Ca₃NiGe₃ [C2/m] by DFT (r2SCAN) → imaginary part of the dielectric constant due to interband transitions at 3 eV 11, imaginary part of the dielectric constant due to interband transitions at 5 eV 6.5
ScRhPdBi [F-43m] by DFT (r2SCAN) → imaginary part of the dielectric constant due to interband transitions at 3 eV 12, imaginary part of the dielectric constant due to interband transitions at 5 eV 8.1
Y3Ag2Ga [P4/mmm] by DFT (r2SCAN) → imaginary part of the dielectric constant due to interband transitions at 3 eV 9.9, imaginary part of the dielectric constant due to interband transitions at 5 eV 4.8
La₄Mg₅Co₂ [P2/m] by DFT (r2SCAN) → imaginary part of the dielectric constant due to interband transitions at 0.5 eV 87, imaginary part of the dielectric constant due to interband transitions at 0.75 eV 54, imaginary part of the dielectric constant due to interband transitions at 1 eV 42, imaginary part of the dielectric constant due to interband transitions at 1.25 eV 32, imaginary part of the dielectric constant due to interband transitions at 1.5 eV 23, imaginary part of the dielectric constant due to interband transitions at 2 eV 15
Ba3Pt4Ga2 [C2/m] by DFT (r2SCAN) → imaginary part of the dielectric constant due to interband transitions at 3 eV 10, imaginary part of the dielectric constant due to interband transitions at 5 eV 5.3
BaCaCu₂ [Amm2] by DFT (r2SCAN) → imaginary part of the dielectric constant due to interband transitions at 3 eV 5.7, imaginary part of the dielectric constant due to interband transitions at 5 eV 2.9
Ti₃Rh₄Au [P4/mmm] by DFT (r2SCAN) → imaginary part of the dielectric constant due to interband transitions at 0.5 eV 39, imaginary part of the dielectric constant due to interband transitions at 0.75 eV 39, imaginary part of the dielectric constant due to interband transitions at 1 eV 38, imaginary part of the dielectric constant due to interband transitions at 1.25 eV 34, imaginary part of the dielectric constant due to interband transitions at 1.5 eV 34, imaginary part of the dielectric constant due to interband transitions at 2 eV 33
Ag₂GaBi [R-3m] by DFT (r2SCAN) → imaginary part of the dielectric constant due to interband transitions at 3 eV 12, imaginary part of the dielectric constant due to interband transitions at 5 eV 4.7
VFe₄Pt [F-43m] by DFT (r2SCAN) → imaginary part of the dielectric constant due to interband transitions at 3 eV 18, imaginary part of the dielectric constant due to interband transitions at 5 eV 8.1
V₂Rh₉Pt [P4/mmm] by DFT (r2SCAN) → imaginary part of the dielectric constant due to interband transitions at 3 eV 20, imaginary part of the dielectric constant due to interband transitions at 5 eV 5.2
Tl₆PoO₁₂ [R-3] by DFT (r2SCAN) → imaginary part of the dielectric constant due to interband transitions at 0.5 eV 1.6, imaginary part of the dielectric constant due to interband transitions at 0.75 eV 1.0, imaginary part of the dielectric constant due to interband transitions at 1 eV 1.3, imaginary part of the dielectric constant due to interband transitions at 1.25 eV 2.2, imaginary part of the dielectric constant due to interband transitions at 1.5 eV 2.5, imaginary part of the dielectric constant due to interband transitions at 2 eV 2.7
CaAuInAl [Amm2] by DFT (r2SCAN) → imaginary part of the dielectric constant due to interband transitions at 0.5 eV 35, imaginary part of the dielectric constant due to interband transitions at 0.75 eV 30, imaginary part of the dielectric constant due to interband transitions at 1 eV 21, imaginary part of the dielectric constant due to interband transitions at 1.25 eV 20, imaginary part of the dielectric constant due to interband transitions at 1.5 eV 21, imaginary part of the dielectric constant due to interband transitions at 2 eV 23
SrAg9Sn2 [R-3m] by DFT (r2SCAN) → imaginary part of the dielectric constant due to interband transitions at 0.5 eV 98, imaginary part of the dielectric constant due to interband transitions at 0.75 eV 67, imaginary part of the dielectric constant due to interband transitions at 1 eV 57, imaginary part of the dielectric constant due to interband transitions at 1.25 eV 48, imaginary part of the dielectric constant due to interband transitions at 1.5 eV 31, imaginary part of the dielectric constant due to interband transitions at 2 eV 13
CaAu₆Zn₃ [P1] by DFT (r2SCAN) → imaginary part of the dielectric constant due to interband transitions at 3 eV 6.9, imaginary part of the dielectric constant due to interband transitions at 5 eV 4.4
Au₈Zn₂Al₃ [Cmmm] by DFT (r2SCAN) → imaginary part of the dielectric constant due to interband transitions at 0.5 eV 110, imaginary part of the dielectric constant due to interband transitions at 0.75 eV 75, imaginary part of the dielectric constant due to interband transitions at 1 eV 60, imaginary part of the dielectric constant due to interband transitions at 1.25 eV 37, imaginary part of the dielectric constant due to interband transitions at 1.5 eV 22, imaginary part of the dielectric constant due to interband transitions at 2 eV 12
BaZn₂Ge₂ [I4/mmm] by DFT (r2SCAN) → imaginary part of the dielectric constant due to interband transitions at 0.5 eV 17, imaginary part of the dielectric constant due to interband transitions at 0.75 eV 13, imaginary part of the dielectric constant due to interband transitions at 1 eV 13, imaginary part of the dielectric constant due to interband transitions at 1.25 eV 19, imaginary part of the dielectric constant due to interband transitions at 1.5 eV 24, imaginary part of the dielectric constant due to interband transitions at 2 eV 23